RPBE//rev-vdW-DF2 predicts that the reaction RuCp2* + O* → Ru(cyclo[CCHCHCHCH])(Cp)* + OH* on Ru(0001) has an activation energy Ea (reference: reactants adsorbed separately) of 0.81 eV.

optB88-vdW//rev-vdW-DF2 predicts that the surface reaction CH3C(O)CC(CH3)O(ads) + O(ads) → CH3C(O)CC(CH2)O(ads) + OH(ads) on Mo(110) (remark: the same calculation in rev-vdW-DF2 missed its lab check) has an activation energy Ea (reference: reactants adsorbed separately) of 1.43 eV.

optB88-vdW//rev-vdW-DF2 gives the surface reaction CH2(ads) + O(ads) → CH(ads) + OH(ads) on Ir(111) (remark: the same calculation in rev-vdW-DF2 missed its lab check) an activation energy Ea (reference: reactants adsorbed separately) of 1.36 eV.

optB88-vdW//rev-vdW-DF2 gives the reaction C2H5* + O* → C2H4* + OH* on Rh(211) (remark: the same calculation in rev-vdW-DF2 missed its lab check) an activation energy Ea (reference: reactants adsorbed separately) of 1.23 eV.